Calculated properties

With rev-vdW-DF2//r2SCAN+rVV10, we obtain for the reaction O-H* + Mo(PhEt)2 → O-Mo(PhEt)(PhEt·H)* (Mo(PhEt)2 = bis(ethylbenzene)molybdenum) on amorphous HfO$_2$ surface with an OH density of 6.7 nm⁻² (1.19 nm² supercell) (remark: not checked against measurements; one patch of a glass that a learned potential made) a reaction energy from the separated reactants to the adsorbed products of -0.73 eV.